| Crystal | Space group | Case | Functional | Remark | Result |
|---|---|---|---|---|---|
| Si36O75H6 model of amorphous SiO2 with a 1:6 OH-to-Si ratio | - | reaction Si-OH + CH3OH → Si-OCH3 + H2O of one molecule with one Si-OH bond, local geometry of one site picked for a low-energy final state: 1.62 Å bond from the attacked Si (4 O ligands) to the leaving O (bound to 1 H and 1 Si, 115° apart) | r2SCAN+rVV10 | the glass is a bond-switching model | ZPE correction to the energy of the reactant complex (relative to the isolated molecule and pristine glass) 0.10 eV; change in zero-point energy from the isolated gas molecule and empty glass to the transition state 0.00 eV; change in zero-point energy on reaction, from the free gas and the empty glass to the reacted glass and the free by-product -0.05 eV |
| amorphous Ta2O5 with a surface OH concentration of 4.7 per nm² | - | reaction O-H* + O-Zr(NEtMe)3* → (O)2Zr(NEtMe)2* + HNEtMe (later ligand exchange; following O-H* + Zr(NEtMe)4 → O-Zr(NEtMe)3* + HNEtMe; the grafted Zr is bonded to one O and one OH of the surface), periodic surface cell, 1.27 nm² | r2SCAN+rVV10 | not checked against measurements; one patch of a glass that a learned potential made | best-site reaction energy, products separated -0.48 eV |
| an interstitial N2 molecule in amorphous InGaZnO4 (cooled at 3 K/ps) | - | at a site beside a void where it rests at charge 0 as an N2 molecule, with N bonded to no metal, and N bonded to no metal, Fermi level at the conduction band minimum, against N2 gas | DD-PBE0 | a learned potential made the glass; not checked against measurements; without dispersion; one site in one model; includes a lasting rearrangement of the glass | defect formation energy, q = 0 1.45 eV |
| amorphous In-Ga oxide (In:Ga = 1:1) | - | O atom (neighbours Ga at 1.96 Å (which has 5 O), In at 2.11 Å (6 O), In at 2.19 Å (6 O), In at 2.27 Å (5 O); 2.09 Å from the defect) at an O vacancy (charge 0; the missing O was bonded to 2 In and 2 Ga; nearest metals Ga at 1.3 Å, In at 1.9 Å, In at 2.2 Å, Ga at 2.6 Å and Ga at 3.6 Å), 1 eV broadening, energy scale calibrated to ZnO's measured peak | r2SCAN with a full core hole | not checked against measurements; a learned potential made the glass | O K-edge σ_abs at peak 1 of 3 0.89 Mb; σ_abs at O K-edge peak 2 of 3 0.82 Mb; peak absorption cross section σ_peak at the oxygen K edge (3rd peak out of 3) 0.70 Mb |
| the aqueous cleavage of the Si-Si bond of Si(SiH3)F2-SiH3 (a cluster model of silicon) by HF2⁻ | - | 4 further explicit waters, etchant at 1 mol/L, associative path | LC-ωPBE-D3(BJ)/SMD//B3LYP-D4 | this method missed its lab check | relative free energy of the product complex (PC) at 25 °C, with the sum of the isolated reactants set to zero -118.5 kJ mol⁻¹ |
| V2N | P-31m | dissolved Ir, rich limits set by the pure elements or spontaneous vacancies, ignoring other compounds | PBEsol on r2SCAN geometries | not checked against measurements | equilibrium interstitial diffusion activation energy Q in the V-rich limit, measured from its lowest-energy site 4.64 eV; equilibrium interstitial diffusion activation energy Q in the N-rich limit, measured from its lowest-energy site 6.32 eV |
| reaction Ru(cod)(CO)3* → Ru(cod)(CO)2* + CO* on Ru(0001) precovered with 10.1 H per nm² | - | 1.59 nm² cell, cod: 1,5-cyclooctadiene | RPBE//rev-vdW-DF2 | the search may have missed a lower arrangement of the layer; the top lies below the separated reactants or products | apparent activation barrier, referenced to the gas-phase reactant -0.65 eV |
| GaN | - | Be–As defect pair (Be_Ga–As_N), most stable geometry for each charge state | HSE06 | not checked against measurements | E(-/0) - E_VBM 1.43 eV; linear pressure coefficient of ε(0/-1) − E_VBM 7 meV/GPa; rate of change with pressure of EC − ET for the (0/-1) level 31 meV/GPa |